DFT results

According to r2SCAN molecular dynamics, one impact of a neutral 50 eV Ar atom on bare Cu(111) (incident at 30° from the normal, on a line that passes 0.44 Å from Cu at the top and 1.77 Å from Cu at the top, slab at 0 K) (remark: one trajectory, not a mean) has a kinetic energy of the scattered Ar of 13.74 eV, a scattered Ar energy normalized to its incident energy of 27.5 %, a θf (scattered Ar, from normal) of 50 deg and an angle between the incident and final velocities of the scattered Ar of 102 deg.